Computed values

AlBNP in #187 / PBE+D3(BJ) / minimum optical phonon frequency ω_min at the Γ point (imaginary modes negative): 52.38 1/cm
Li2Ag in P6/mmm / GGA-PBEsol (remark: doubtful) / minimum optical phonon frequency ω_min at the Γ point (imaginary modes negative): -75.45 1/cm
ordered CdTe0.5Se0.5 in #115, under biaxial strain of -1.5% in the (001) plane / GGA-PBE / minimum optical phonon frequency ω_min at the Γ point (imaginary modes negative): 37.36 1/cm
Ba2CrMnO6 in #123 / MACE-MPA-0 (machine-learned potential) / minimum optical phonon frequency ω_min at the Γ point (imaginary modes negative): -193.7 1/cm
MnO6Zn5 in #156 / rigid-ion Morse (force field) / minimum optical phonon frequency ω_min at the Γ point (imaginary modes negative): 48.77 1/cm
AgCl2Li in #123 / GGA-PBEsol / minimum optical phonon frequency ω_min at the Γ point (imaginary modes negative): -107.6 1/cm
HfO4Sn in #65, -0.5% [010] uniaxial strain / GGA-PBE / minimum optical phonon frequency ω_min at the Γ point (imaginary modes negative): 116.1 1/cm
InN3Y2 in #164 / GGA-PBEsol / minimum optical phonon frequency ω_min at the Γ point (imaginary modes negative): 96.31 1/cm / average ε_∞: 9.141 / n_∞ (orientational average): 3.023
ordered Ga0.25Al0.75As in #38, under biaxial strain of -1.2% in the (100) plane / GFN1-xTB (tight binding) / minimum optical phonon frequency ω_min at the Γ point (imaginary modes negative): 35.22 1/cm
CrHfN3Ti in #156 / MACE-MPA-0 (machine-learned potential) / minimum optical phonon frequency ω_min at the Γ point (imaginary modes negative): 96.16 1/cm
LiMgAuSn in F-43m / optB88-vdW / minimum optical phonon frequency ω_min at the Γ point (imaginary modes negative): 104.3 1/cm
Ge2Si2Sr in #164 / MACE-MPA-0 (machine-learned potential) / minimum optical phonon frequency ω_min at the Γ point (imaginary modes negative): 46.85 1/cm
CaEu in #123 / r²SCAN (remark: not the ground state) / minimum optical phonon frequency ω_min at the Γ point (imaginary modes negative): 89.59 1/cm
PbLi2Sn in Fm-3m, +4.5% shear strain between [110] and [001] / MACE-MPA-0 (machine-learned potential) / minimum optical phonon frequency ω_min at the Γ point (imaginary modes negative): 44.22 1/cm
Ca4PBiO in I4mm / PET-MAD-S 1.6 (machine-learned potential) / minimum optical phonon frequency ω_min at the Γ point (imaginary modes negative): 81.25 1/cm
2H-tungsten(IV) sulfide in #194, -0.75% [11-20] uniaxial strain / GFN1-xTB (tight binding) (remark: doubtful: it relaxed to a cell whose proportions differ from the given one's by over 8%) / minimum optical phonon frequency ω_min at the Γ point (imaginary modes negative): 22.31 1/cm
ordered AlAs0.5Sb0.5 in #160, under biaxial strain of +1.5% in the (0001) plane / PBE+D3 / minimum optical phonon frequency ω_min at the Γ point (imaginary modes negative): 61.34 1/cm
RbLaS2 in R-3m / PET-OMat-S (machine-learned potential) / minimum optical phonon frequency ω_min at the Γ point (imaginary modes negative): 62.71 1/cm
AlBi3O6 in #146 / GGA-PBEsol / minimum optical phonon frequency ω_min at the Γ point (imaginary modes negative): 88.11 1/cm
KLaO2 in #166 / GGA-PBEsol / minimum optical phonon frequency ω_min at the Γ point (imaginary modes negative): 88.57 1/cm
Ge3N4 in P31c, at 16 GPa / PET-MAD-S 1.6 (machine-learned potential) / minimum optical phonon frequency ω_min at the Γ point (imaginary modes negative): 108.0 1/cm
ordered GaTe0.5Se0.5, atomically thin sheet, uniaxial ε = +2% along the shortest lattice translation / vdW-DF-cx / minimum optical phonon frequency ω_min at the Γ point (imaginary modes negative): 45.10 1/cm
Bi2La in #65 / PBE+D3(BJ) / minimum optical phonon frequency ω_min at the Γ point (imaginary modes negative): 29.53 1/cm
MoTaW2 in #216 / PET-OMat-S (machine-learned potential) / minimum optical phonon frequency ω_min at the Γ point (imaginary modes negative): 165.5 1/cm